K2TeBr4I2 (space group I4/m), neutral antisite I on the Te sublattice (ITe), 36-atom supercell by sX-LDA → calculated largest spacing between adjacent energy levels near the Fermi level 0.918 eV, calculated HOMO-LUMO energy gap ΔE_HL 0.918 eV, M_tot per cell 1 μB, maximum local spin moment 0.310 μB
KInW2O8 (potassium indium double tungstate) (space group P-3m1) by PBEsol → calculated largest spacing between adjacent energy levels near the Fermi level 4.595 eV, calculated HOMO-LUMO energy gap ΔE_HL 4.595 eV
orthorhombic barium silicide (space group Pnma), substitutional Cs on the Ba site (CsBa) (11-fold site), with 6.25% cesium by HSE06 → calculated largest spacing between adjacent energy levels near the Fermi level 1.281 eV, calculated HOMO-LUMO energy gap ΔE_HL 0.000 eV [expt.: undoped BaSi2 (orthorhombic, BaSi2 type, Pnma): band gap = 1.3 eV (300 K, indirect; one of two listed values)]
RbLiSnF6 (space group P312) by HSE06 → calculated largest spacing between adjacent energy levels near the Fermi level 8.009 eV, calculated HOMO-LUMO energy gap ΔE_HL 8.009 eV